crystal; symmetry; functional; formation enthalpy [eV atom⁻¹]
monoclinic TiV2NaF11; C2/m; PBE+U; -3.31